Computed values

| Formula | Space group | System | Method | Remark | Result |
|---|---|---|---|---|---|
| ordered ZnS0.25Se0.75 | P3m1 | - | Stillinger-Weber (force field) | - | volume per atom 22 Å³ per atom |
| Rb2SrCd2S4 | C2/m | -2% biaxial strain in the (001) plane | DD-RSH-CAM | - | theoretical Eg^dir 3.726 eV |
| SrYAl4 | F-43m | - | HSE06 | without LO-TO splitting | highest Γ-point phonon frequency 344 cm-1 |
| Ca3SiF2 | Cmcm | - | PBEsol | doubtful | static εr 25 |
| TaRu3In2 | P4/mmm | - | r²SCAN+SOC | - | ΔHf -0.3 eV/atom |
| RbK4AuBi2 | R-3m | - | MS1 | - | ΔHf -0.4 eV/atom |
| PtSn2 | Pnnm | - | HSE06 | - | theoretical electronic band gap 0.0 eV |
| FeVF6 | Fm-3m | - | PBEsol | not the ground state | volume per atom 14 Å³ per atom |